DFT results

compound  space group  functional  mean net atomic charge of Y from Bader analysis [e]  mean net atomic charge of Ir from Bader analysis [e]  mean net atomic charge of Pd from Bader analysis [e]
Y3Ir2Pd  Cmmm  DFT (r2SCAN)  1.68  -1.85  -1.33